Simulation summary

HfCo₂Cu (P3m1, no. 156)
functional: PBEsol
density: 11.19 g/cm³
mean distance to the nearest neighbour: 2.493 Å
lattice constant a: 2.696 Å
lattice constant c: 8.485 Å
mean distance from the Hf site to its 12 nearest neighbours: 2.758 Å